Calculations on ordered Ba0.5Ca0.5TiO3 (space group P4mm) (-3% biaxial strain parallel to (001)) with HSEsol yield a calculated direct gap E_g,dir of 4.019 eV.
With revPBE, we obtain for HfC (space group P63mc) (-1% biaxial strain in the (0001) plane) a strain energy E_s of 1.505 meV per atom and a mean in-plane stress σ_∥ (positive = tensile) of -1.539 GPa.